Simulation summary

crystal  case  functional  harmonic wavenumber (mode 1 of 6 in ascending order) [cm-1]  harmonic wavenumber (mode 2 of 6 in ascending order) [cm-1]  harmonic wavenumber (mode 3 of 6 in ascending order) [cm-1]  harmonic wavenumber (mode 4 of 6 in ascending order) [cm-1]  harmonic wavenumber (mode 5 of 6 in ascending order) [cm-1]  harmonic wavenumber (mode 6 of 6 in ascending order) [cm-1]
gaseous GeFCl2⁺  singlet, cation of: dichlorofluorogermyl radical  ωB97X-D3(BJ)  143  176  205  481  588  835